Computed values

1. wolframite-type InO4V: the Wannier-Mott model (on r2SCAN's masses and permittivity) exciton binding energy in the hydrogenic Wannier model 0.302 eV, Wannier exciton Bohr radius a_X 3.9 Å
2. demicheleite-(Cl) (BiClS) (No. 62): the Wannier-Mott model (on r2SCAN's masses and permittivity) exciton binding energy in the hydrogenic Wannier model 0.167 eV, Wannier exciton Bohr radius a_X 6.2 Å
3. mixed-valence perovskite AuCl3Cs: the Wannier-Mott model (on r2SCAN's masses and permittivity) exciton binding energy in the hydrogenic Wannier model 0.051 eV, Wannier exciton Bohr radius a_X 21.6 Å
4. CsLuMgS3 (No. 63): the Wannier-Mott model (on r2SCAN's masses and permittivity) exciton binding energy in the hydrogenic Wannier model 0.312 eV, Wannier exciton Bohr radius a_X 5.4 Å
5. ThOS (P4/nmm): the Wannier-Mott model (on r2SCAN's masses and permittivity) exciton binding energy in the hydrogenic Wannier model 0.073 eV, Wannier exciton Bohr radius a_X 14.6 Å
6. BrClPd (No. 14): the Wannier-Mott model (on r2SCAN's masses and permittivity) exciton binding energy in the hydrogenic Wannier model 0.137 eV, Wannier exciton Bohr radius a_X 6.1 Å
7. NbOSb3Sr3 (No. 62): the Wannier-Mott model (on r2SCAN's masses and permittivity) exciton binding energy in the hydrogenic Wannier model 0.062 eV, Wannier exciton Bohr radius a_X 13.7 Å
8. BaHgSTe (No. 36): the Wannier-Mott model (on r2SCAN's masses and permittivity) exciton binding energy in the hydrogenic Wannier model 0.038 eV, Wannier exciton Bohr radius a_X 23.3 Å
9. GaInS2 (No. 11): the Wannier-Mott model (on r2SCAN's masses and permittivity) exciton binding energy in the hydrogenic Wannier model 0.050 eV, Wannier exciton Bohr radius a_X 24.1 Å
10. CHAsO (No. 156): the Wannier-Mott model (on r2SCAN's masses and permittivity) exciton binding energy in the hydrogenic Wannier model 0.117 eV, Wannier exciton Bohr radius a_X 12.1 Å
11. HgAl2S4 (I-4): the Wannier-Mott model (on r2SCAN's masses and permittivity) exciton binding energy in the hydrogenic Wannier model 0.095 eV, Wannier exciton Bohr radius a_X 14.3 Å
12. Ba2BiNbO6 (No. 148): the Wannier-Mott model (on r2SCAN's masses and permittivity) exciton binding energy in the hydrogenic Wannier model 0.104 eV, Wannier exciton Bohr radius a_X 12.7 Å